Crystal	Space group	Case	Method	Remark	Result	measured
MgHg2ZnS4	I-42m	-	r²SCAN	-	static dielectric constant κ 13.6	-
NiAs-type aluminum arsenide	-	-	r²SCAN	-	calculated bandgap 0.00 eV	AlAs (cubic, F-43m): band gap 2.16 eV (indirect)
CsK₄Bi₂I	P4/mmm	-	PBE	-	net magnetization 0.00 μB per atom	-
Ba₂AlSbO₆	Fm3̄m	-	r²SCAN	-	electron density-of-states effective mass 0.28 m_e; electron effective mass in the lightest direction 0.29 m_e; maximum directional electron effective mass 0.29 m_e; splitting between the lowest and next conduction bands at the conduction band minimum 3.49 eV; m*_DOS,h 6.21 m_e; effective hole mass m_h* along the direction of smallest mass 1.81 m_e	-
RbTlF₂	Pmmn	-	r²SCAN	-	mean atomic volume 21.8 A^3/atom	-
LaTiNbO₆	Pna2₁	-	r²SCAN	-	ρ 5.50 g/cc; E_hull (compound itself excluded from the hull) -3 meV/atom; cohesive energy (E_coh) 6.96 eV atom⁻¹	-
ZrTc	Pm3̄m	-	r²SCAN	-	heat of formation -0.40 eV atom⁻¹	-
chalcopyrite CuBS₂	-	carriers: electrons	PBEsol, with the gap widened to HSE06's	-	high-frequency dielectric constant with the band gap corrected to the HSE06 value 7.3; static dielectric constant ε_0 with a scissor correction to the HSE06 gap 8.5	-
Na2Be(N3)N	P21/c	-	r²SCAN	-	mean atomic volume 13.8 A^3/atom	-
Li2HPO4	Pmn21	-	r²SCAN	-	heat of formation -2.24 eV atom⁻¹	-
AcS₃	P6₃/m	spin-paired calculation	r²SCAN	-	ρ 3.37 g/cc; cohesive energy (E_coh) 4.27 eV atom⁻¹; D(E_F) 0.094 per eV per atom	-
AuBr₂Cl	Pnnm	-	r2SCAN+rVV10	-	calculated E_g (direct) 0.86 eV	-
Fe₂PtGe	F4̄3m	-	r²SCAN	-	net magnetization 1.42 μB per atom	-
CdSbS₂Br	C2/m	-	HSE06+D3	-	calculated E_g (direct) 2.44 eV; ρ 5.34 g/cc; E_hull (compound itself excluded from the hull) -16 meV/atom	-
Hf₂S₃	C2/m	-	r²SCAN	-	heat of formation -1.76 eV atom⁻¹	-
LaZnSbO	P4/nmm	-	GW (G0W0 from r2SCAN)	-	calculated bandgap 0.79 eV	-
LuAP	P6₃/mmc	-	HSE06	-	calculated E_g (direct) 5.68 eV	-
thallium(I) oxalate	P2₁/c	-	r2SCAN+rVV10	-	static dielectric constant κ 12.9	-
Rb₂Te₂Br	I4/mmm	-	PBEsol	-	heat of formation -1.04 eV atom⁻¹	-
Ti₃Fe₃BP₂	P6̄2m	-	r²SCAN	-	ρ 6.01 g/cc; E_hull (compound itself excluded from the hull) 0 meV/atom; cohesive energy (E_coh) 5.44 eV atom⁻¹; D(E_F) 0.45 per eV per atom	-
In₃AsTe₃	R3m	-	r2SCAN+rVV10	-	heat of formation -0.40 eV atom⁻¹	-
Mg₃In₂P₄	P3̄m1	-	r²SCAN	-	net magnetization 0.00 μB per atom	-
TcP3	Pnma	-	r²SCAN	-	heat of formation -0.31 eV atom⁻¹	-
HgAsO3	P-31m	-	r²SCAN	-	ρ 6.84 g/cc; E_hull (compound itself excluded from the hull) -24 meV/atom; cohesive energy (E_coh) 3.43 eV atom⁻¹	-
RbK₂(TeO₃)F	Cm	-	r²SCAN	-	net magnetization 0.00 μB per atom	-
Li₂Be₃Te₄	P4̄m2	-	HSE06	-	calculated E_g (direct) 2.34 eV	-
RbHg2PBr2	P-4m2	-	r2SCAN+rVV10	-	ρ 5.97 g/cc; E_hull (compound itself excluded from the hull) 75 meV/atom; cohesive energy (E_coh) 2.24 eV atom⁻¹	-
Na₂AsH	Cmcm	-	G0W0 with spin-orbit coupling	-	calculated bandgap 2.44 eV	-
SrBe₂Br₆	C2/m	-	r²SCAN	without LO-TO splitting	highest-frequency Γ mode without LO–TO splitting 572 cm-1	-
Lu₄PtTe₄	P4̄3m	-	r2SCAN+rVV10	-	net magnetization 0.00 μB per atom	-
NbMoTe2I2	Imm2	-	r2SCAN+rVV10	-	net magnetization 0.00 μB per atom	-
Rb₃TaO₄	R3m	-	r²SCAN	-	heat of formation -2.34 eV atom⁻¹	-